According to r2SCAN+U+rVV10 shifted to the HSE06 gap, monoclinic Cs3MoBr7 (Cm) has a refractive index in the long-wavelength limit of 1.98, a high-frequency dielectric constant of 3.93, a n(589 nm) of 1.74, a zero-frequency electronic birefringence Δn(0) of 0.175, a birefringence at 589 nm of 0.106 and a direct absorption onset at α = 1 μm⁻¹ of 1.39 eV.
At the DFT-r2SCAN level, Y8Zn2In (C2/m) shows a perceptual lightness L* of 79, a CIELAB red-green coordinate a* of 0.00, a CIELAB yellow-blue coordinate b* of 2 and a CIELAB chroma C* of 2.